DFT (PBEsol) run on LaAuO3 [P21/m] finished: mean electronic relative permittivity = 5.501, long-wavelength refractive index (mean over directions) = 2.345
DFT (PBEsol) run on calcium molybdenum selenide CaMoSe₄ [I4₁/a] finished: Poisson's ratio (Hill average) = 0.401, longitudinal speed of sound in a polycrystal = 3.190 km/s, transverse speed of sound in a polycrystal = 1.297 km/s, elastic Debye temperature = 146.6 K
SOGGA run on BiBr₃Cl₃HgK [P1] finished: mean electron mass = 0.79 m_e
DFT-LDA run on SrMgCuSi2 [I-4m2] finished: density of states within about 0.2 eV of the Fermi level = 0.234 states/eV per atom